DFT results

transition-state theory on optB88-vdW//r2SCAN+rVV10 (no better than guessing on published processes) run on clean Ru(0001) vs. SiOCH modelled as methylated a-SiO₂ with 2.8 Si-CH₃/nm² and 1.4 OH/nm², initial uptake of bis(cyclopentadienyl)ruthenium after the inhibitor 3-hexyne (100 Pa; a layer with a one-molecule gap in each cell wherever it stays), precursor at 10 Pa (remark: r2SCAN+rVV10 missed its lab check on sticking probabilities; first steps on ideal surfaces, not a film's selectivity; one patch of a glass that a learned potential made; the slab may have a lower form; this approach missed its lab check on selectivity; uptake on Ru(0001) is rough; uptake on SiOCH may be too low) finished: log10 of the relative uptake rate on Ru(0001) versus SiOCH at 150 °C = 6.5, log10 of the relative uptake rate on Ru(0001) versus SiOCH at 250 °C = 4.3, log10 of the relative uptake rate on Ru(0001) versus SiOCH at 350 °C = 3.0